DFT results

| Compound | Space group | Functional | Main component Vzz of the EFG tensor at K [×10²¹ V/m²] | (Vxx − Vyy)/Vzz at the K site | Absolute value of the nuclear quadrupole coupling constant of potassium [MHz] | K NQR frequency ν_NQR (highest line) [MHz] | Main component Vzz of the EFG tensor at Gd [×10²¹ V/m²] | (Vxx − Vyy)/Vzz at the Gd site |
|---|---|---|---|---|---|---|---|---|
| KGdCdTe3 | Cmcm | r2SCAN+rVV10 | 0.30 | 0.88 | 0.443 | 0.248 | 8.32 | 0.08 |